First-principles data

Within DFT (r2SCAN), the (10-11) surface of Mg2Pd3Sn3 in P63/mcm (10.9 Å film) is found to have a workfunction of 4.26 eV. Within DFT (r2SCAN), K₃In₂Br₅ in No. 139 is found to have a cell volume per atom of 36.2 Å³ per atom. The (001) surface of SnF3 in Fm-3m (8.7 Å film) was studied in HSEsol, where its theoretical energy gap equals 5.04 eV. Within DFT (r2SCAN), the neutral Va_{Al} defect (next to 4 Al and 10 Mo) in Mo₄Al₃ in No. 139 (35-atom supercell) is found to have a mean outward displacement of first-shell atoms from the defect site of -0.042 Å and a maximum host-atom displacement of 0.084 Å. In₄Se₃S in No. 44 was studied in HSE06+D3(BJ), where its theoretical max. energy gap near EF equals 1.241 eV and its theoretical ε(lowest unoccupied) − ε(highest occupied) equals 1.241 eV. A neutral S vacancy (site 2 of 5) in Cd4Zn2S5Te in P3m1 (36-atom cell, from the pure elements) was studied in hybrid DFT (HSE06) (remark: doubtful: it includes the strain energy of another functional's geometry), where its E_form equals 2.94 eV. Within DFT-PBEsol, Mo substituting for Ti (site 2 of 2) in Ti3GaO in Cmcm (1 in 18) is found to have a DOS within ~0.4 eV of EF of 0.659 states/eV per atom. C₂Sn₅Pb in No. 25 was studied in DFT (r2SCAN) (remark: doubtful: the cell and its end members may not have kept one structure), where its excess enthalpy over a mechanical mixture of Pmmn CPb₃ and Pmmn CSn₃ equals 26.81 meV atom⁻¹. The P_{N} defect (site 2 of 5) in AlN in No. 160 (1 of 35 replaced) was studied in PET-OMat-S (machine-learned potential), where its ΔE_sub equals 3.99 eV. the (001) Sr₂Pd surface in No. 62 (14.5-Å-thick slab) was studied in DFT (r2SCAN), where its ⟨dNN⟩ equals 3.044 Å, its film thickness (nucleus to nucleus) equals 14.32 Å and its smallest interatomic separation equals 2.941 Å. the (010) MgTl₂Cl₄ surface in No. 12 (9.5-Å-thick slab) was studied in HISS, where its theoretical energy gap equals 4.91 eV. The neutral Alᵢ defect in CuAlGe in No. 216 (24-atom supercell) was studied in rSCAN, where its DOS within ~0.4 eV of EF equals 0.265 states/eV per atom. the (101̄0) Sc₃RhAl₃Si₂ surface in No. 189 (11.4-Å-thick slab) was studied in hybrid DFT (HSE06), where its theoretical energy gap equals 0.00 eV. Within DFT (r2SCAN), the neutral Va_{Te} defect in a sheet of InSiTe₃ (30-atom supercell) is found to have a vertical distance between the top and bottom atoms of 3.912 Å and a maximum host-atom displacement of 0.479 Å. Within PET-MAD-S 1.6 (machine-learned potential), Cu2GaBSeS3 in Cc is found to have a heat of formation of -0.50 eV/atom. Within hybrid DFT (HSE06), the (001) Fe₂Co₃Ni₄ surface in No. 12 (10.5-Å-thick slab) is found to have a net spin moment of 1.70 μB/atom.